{"formula": "monoclinic Ga2O3", "case": "C-vacancy pair (C_O–V_O), lowest-energy configuration for each charge state", "xc": "HSE06 hybrid DFT", "remark": "its two charges lie on unlike sites or axes; not checked against measurements", "CTL (0/-2) referenced to the valence band edge, cell volume changed hydrostatically by -1.5% [eV]": 3.728, "CTL (0/-2) referenced to the valence band edge, cell volume changed hydrostatically by +1.5% [eV]": 3.748, "ε(0/-2) − E_VBM at -2% biaxial (001) strain [eV]": 3.697, "ε(0/-2) − E_VBM at +2% biaxial (001) strain [eV]": 3.712, "(0/-2) charge transition level above the VBM at -1% strain under uniaxial stress along [100] [eV]": 3.756, "(0/-2) charge transition level above the VBM at +1% strain under uniaxial stress along [100] [eV]": 3.722}
{"formula": "alpha-quartz SiO2", "sg": "P3221", "case": "P on O's site, in its lowest form at each charge", "xc": "HSE06 hybrid DFT", "remark": "the spin is unsure; the supercell may bias an open shell's anisotropy; not checked against measurements", "CTL (+1/0) referenced to the valence band edge, cell volume changed hydrostatically by -1.5% [eV]": 2.236, "CTL (+1/0) referenced to the valence band edge, cell volume changed hydrostatically by +1.5% [eV]": 2.216, "ε(+1/0) − E_VBM at -2% biaxial (001) strain [eV]": 2.281, "ε(+1/0) − E_VBM at +2% biaxial (001) strain [eV]": 2.183, "thermodynamic transition level (+1/0) relative to the valence band maximum, uniaxial stress along [100] giving -1% strain, energetically preferred orientation [eV]": 2.247, "thermodynamic transition level (+1/0) relative to the valence band maximum, uniaxial stress along [100] giving +1% strain, energetically preferred orientation [eV]": 2.218}
{"formula": "theta-Al2O3", "case": "Mg-H pair (Mg_Al–H_i), lowest-energy configuration for each charge state", "xc": "HSE06 hybrid DFT", "remark": "the supercell may bias an open shell's anisotropy; not checked against measurements", "CTL (+1/0) referenced to the valence band edge, cell volume changed hydrostatically by -1.5% [eV]": 0.151, "CTL (+1/0) referenced to the valence band edge, cell volume changed hydrostatically by +1.5% [eV]": 0.197, "ε(+1/0) − E_VBM at -2% biaxial (001) strain [eV]": 0.146, "ε(+1/0) − E_VBM at +2% biaxial (001) strain [eV]": 0.203, "(+1/0) charge transition level above the VBM at -1% strain under uniaxial stress along [100] [eV]": 0.172, "(+1/0) charge transition level above the VBM at +1% strain under uniaxial stress along [100] [eV]": 0.175}
{"formula": "ordered Hf0.5Zr0.5O2", "sg": "#7", "case": "Mn dopant on a Hf site (Mn_Hf), ordered alloy, lowest-energy configuration for each charge state", "xc": "HSE06 hybrid DFT", "remark": "the supercell may bias an open shell's anisotropy; not checked against measurements", "CTL (-1/-2) referenced to the valence band edge, cell volume changed hydrostatically by -1.5% [eV]": 2.877, "CTL (-1/-2) referenced to the valence band edge, cell volume changed hydrostatically by +1.5% [eV]": 2.616, "ε(-1/-2) − E_VBM at -2% biaxial (001) strain [eV]": 3.029, "ε(-1/-2) − E_VBM at +2% biaxial (001) strain [eV]": 2.494, "(-1/-2) charge transition level above the VBM at -1% strain under uniaxial stress along [100] [eV]": 2.744, "(-1/-2) charge transition level above the VBM at +1% strain under uniaxial stress along [100] [eV]": 2.739}
{"formula": "zinc-blende BN", "case": "Cr dopant on a B site (Cr_B), lowest-energy configuration for each charge state", "xc": "HSE06 hybrid DFT", "remark": "not checked against measurements", "CTL (+1/0) referenced to the valence band edge, cell volume changed hydrostatically by -1.5% [eV]": 2.844, "CTL (+1/0) referenced to the valence band edge, cell volume changed hydrostatically by +1.5% [eV]": 2.762, "charge transition level ε(+1/0) relative to the VBM at -2% biaxial strain in the (001) plane, most favorable defect orientation [eV]": 2.691, "charge transition level ε(+1/0) relative to the VBM at +2% biaxial strain in the (001) plane, most favorable defect orientation [eV]": 2.433, "thermodynamic transition level (+1/0) relative to the valence band maximum, uniaxial stress along [110] giving -1% strain, energetically preferred orientation [eV]": 2.732, "thermodynamic transition level (+1/0) relative to the valence band maximum, uniaxial stress along [110] giving +1% strain, energetically preferred orientation [eV]": 2.646}
{"formula": "InGaZnO4", "sg": "#10", "case": "H-O pair (H_i–O_i), ordered cation arrangement, most stable geometry at each charge q", "xc": "HSE06 hybrid DFT", "remark": "the pair may not be bound; the supercell may bias an open shell's anisotropy; not checked against measurements", "CTL (+2/+1) referenced to the valence band edge, cell volume changed hydrostatically by -1.5% [eV]": 0.416, "CTL (+2/+1) referenced to the valence band edge, cell volume changed hydrostatically by +1.5% [eV]": 0.654, "ε(+2/+1) − E_VBM at -2% biaxial (001) strain [eV]": 0.914, "(+2/+1) charge transition level above the VBM at -1% strain under uniaxial stress along [100] [eV]": 0.610, "(+2/+1) charge transition level above the VBM at +1% strain under uniaxial stress along [100] [eV]": 0.464}
{"formula": "ZnO", "case": "vacancy-vacancy pair (V_O–V_Zn), lowest-energy configuration for each charge state", "xc": "HSE06 hybrid DFT", "remark": "not checked against measurements", "CTL (+2/+1) referenced to the valence band edge, cell volume changed hydrostatically by -1.5% [eV]": 0.018, "CTL (+2/+1) referenced to the valence band edge, cell volume changed hydrostatically by +1.5% [eV]": 0.133, "ε(+2/+1) − E_VBM at +2% biaxial (001) strain [eV]": 0.211, "thermodynamic transition level (+2/+1) relative to the valence band maximum, uniaxial stress along [100] giving -1% strain, energetically preferred orientation [eV]": 0.034, "thermodynamic transition level (+2/+1) relative to the valence band maximum, uniaxial stress along [100] giving +1% strain, energetically preferred orientation [eV]": 0.073}
{"formula": "4H-SiC", "case": "Ni interstitial (Ni_i), lowest-energy configuration for each charge state", "xc": "HSE06 hybrid DFT", "remark": "not checked against measurements", "CTL (+1/0) referenced to the valence band edge, cell volume changed hydrostatically by -1.5% [eV]": 0.669, "CTL (+1/0) referenced to the valence band edge, cell volume changed hydrostatically by +1.5% [eV]": 0.717, "ε(+1/0) − E_VBM at -2% biaxial (001) strain [eV]": 0.546, "ε(+1/0) − E_VBM at +2% biaxial (001) strain [eV]": 0.663, "thermodynamic transition level (+1/0) relative to the valence band maximum, uniaxial stress along [100] giving -1% strain, energetically preferred orientation [eV]": 0.622, "thermodynamic transition level (+1/0) relative to the valence band maximum, uniaxial stress along [100] giving +1% strain, energetically preferred orientation [eV]": 0.673}